Calculated properties

compound & case & theory & remark & result \\
\hline
the reaction Al(CH3)2F* → Al(CH3)2* + F* on Al/Ru-terminated RuAl(110) & - & optB88-vdW//rev-vdW-DF2 & this method puts whole depositions too far uphill & reaction energy with each species adsorbed separately 0.59 eV \\
scission of surface-bound CH$_3$C(O)$_2$CHC(C)O into surface-bound CH$_3$C(O)$_2$CHCO and a carbon adatom on Ir(100) & - & optB88-vdW//rev-vdW-DF2 & not checked against measurements & reaction energy with each species adsorbed separately -0.65 eV \\
bare InAs(110) & reaction CBr4(g) → CBr3* + Br* (dissociative adsorption; CBr3 goes to the In atom and Br to the As atom) at two bonded surface atoms (bare In and bare As), 1.57 nm² slab cell & r²SCAN+rVV10 & not checked against measurements; other bonds change too & reaction energy from separated reactants to product -0.86 eV \\
reaction Sc(MeCp)3* + H* → Sc(MeCp)2* + MeCpH* on Sc/Si-terminated ScSi(010) (axes c < a < b) & MeCpH: 1-methylcyclopentadiene & rev-vdW-DF2 & this method puts whole depositions too far uphill; an adsorbed state has a lower form, perhaps behind a barrier & reaction energy with each species adsorbed separately -0.42 eV \\
Pt(cod)* + O* ⟶ Pt(cyclo[CH$_2$CH$_2$CHCHCH$_2$CHCHCH])* + OH* over platinum(111) & cod: 1,5-cyclooctadiene & rev-vdW-DF2 & this method puts whole depositions too far uphill & reaction energy with each species adsorbed separately 0.30 eV \\
NH$_2$/NH-terminated β-Si$_3$N$_4$(10-10) (4.5 NH$_2$/nm², 4.5 NH/nm²) & etch step (*N)3Si(NH2) + HF(g) + H2O(g) → (*N)3SiF + H2O(g) + NH3(g) (HF replacing NH2, with H2O as the proton's relay), periodic slab with a lateral area of 1.32 nm² & HSE06-D3(BJ)//r²SCAN+rVV10 & not checked against measurements & energy of reaction for infinitely separated reactants and products -0.85 eV; overall reaction energy at the best site identified (reactants and products both separated) -1.01 eV; reaction energy from separated reactants to adsorbed products -1.90 eV \\
the reaction HI* → H* + I* on Ru(0001) precovered with 11.8 F per nm² & 1.02 nm² cell & rev-vdW-DF2 & not checked against measurements & reaction energy with each species adsorbed separately -0.91 eV \\
pristine amorphous Al$_2$O$_3$ surface & ligand transfer O* + TiF4 → O-TiF3* + F*, which hands F to a top Al atom (originally bonded to 3 O), lateral cell area of 1.11 nm² & rev-vdW-DF2//r²SCAN+rVV10 & not checked against measurements; includes a rearrangement of the surface; one patch of a glass that a learned potential made & reaction energy relative to the separated reactants -2.39 eV \\
ZnF2(110) with one added ZnF2 unit & ligand transfer F* + TiCl4 → Cl* + TiFCl3, which hands Cl to the added Zn atom (originally bonded to 5 F), 1.65 nm² cell & RPBE//r²SCAN+rVV10 & not checked against measurements; the product has a lower form & ΔE from the most strongly bound state found to the isolated products -0.29 eV \\
reaction Al(N(CH3)2)(iPr-amd)* → Al(iPr-amd)* + N(CH3)2* on Al-terminated Ni2Al3(10-11) & iPr-amd: N,N'-diisopropylacetamidinate & r²SCAN+rVV10//rev-vdW-DF2 & this method puts whole depositions too far uphill & reaction energy with each species adsorbed separately 0.01 eV \\
Al(CH$_3$)$_3$Cl* → Al(CH$_3$)$_3$* + Cl* on Al/Cu-terminated η2-CuAl(001) (axes b < c < a) & - & r²SCAN+rVV10//rev-vdW-DF2 & this method puts whole depositions too far uphill & reaction energy with each species adsorbed separately -0.35 eV \\
amorphous phase of AlN & reaction Al-N + H2S → Al-SH + H-N of one molecule with one Al-N bond, avg. over 3 typical bond sites & r²SCAN+rVV10 & this method missed its lab check on reaction energies; a learned potential made the glass; the search is unsure in glasses with a metal; many such bonds gave no path; at some sites the attacked bond doesn't fully break & product-state energy with the free molecule plus empty glass as the zero of energy (negative = more stable) 3.87 eV \\
amorphous phase of InGaZnO$_4$ & reaction Ga-O + H2O → Ga-OH + H-O of one molecule with one Ga-O bond, reaction at Ga in 4-fold O coordination, cleaving a representative 1.84 Å bond to O that is linked to 2 Ga and 1 Zn at 118° and 122° to the cleaved bond & r²SCAN on r²SCAN+rVV10 geometries & the same calculation in r2SCAN+rVV10 missed its lab check on reaction energies; a learned potential made the glass; other bonds change too; the search is unsure in glasses with a metal; the attacked bond doesn't fully break; includes a lasting rearrangement of the glass & product-state energy with the free molecule plus empty glass as the zero of energy (negative = more stable) 0.89 eV \\
bond scission of adsorbed SiHSi that gives SiH* and Si* on rhodium (100) & - & optB88-vdW//rev-vdW-DF2 & not checked against measurements; an adsorbate has partly split & reaction energy with each species adsorbed separately -0.17 eV \\
Si(100)-(2×1), with one H on each dimer atom & reaction Si-H* + InCl3 → Si-InCl2* + HCl (ligand exchange on a hydrogen-ended surface), 1.18 nm² cell & HSE06-D3(BJ)//r²SCAN+rVV10 with a ωB97M-V cluster correction & not checked against measurements; other bonds change too & energy of reaction ΔE$_r$ (reactants and products both separated) -0.06 eV; reaction energy from isolated reactants to adsorbed products (before desorption) -0.45 eV; energy change on desorption of the product molecule (adsorbed → gas) 0.39 eV \\
AlH(CH$_3$)$_2$* → Al(CH$_3$)$_2$* + H* on the Al-terminated Al$_3$Ti(110) surface with 8.6 CH$_3$/nm² preadsorbed & simulation cell of 1.4 nm² in the surface plane & rev-vdW-DF2 & this method puts whole depositions too far uphill; an adsorbed state may be short-lived; the layer rearranges into a lower form than its reference; the surface itself rearranges; the layer has a lower arrangement that the search missed; the layer is metastable & reaction energy with each species adsorbed separately 1.56 eV \\